First-principles data

1. C on O's site near the interface of amorphous Al2O3 on β-Ga2O3(-201), at a depth of 0.8 Å inside the β-Ga2O3, measured from interface 1: TASK (remark: one site in one model; a metastable level in HSE06; the same calculation in HSE06 missed its lab check) (+1/0) charge transition level above the VBM of β-Ga2O3 1.19 eV
2. an O vacancy with added 2 H near the interface of amorphous SiO2 on β-Ga2O3(-201), 1.0 Å into the β-Ga2O3 from interface 1: r²SCAN (remark: one site in one model; a metastable level in HSE06; the passivant doesn't stay bonded at the defect; the defect moves or rebonds away from this site; its depth differs with its charge; the same calculation in HSE06 missed its lab check) (+3/+2) charge transition level above the VBM of β-Ga2O3 0.66 eV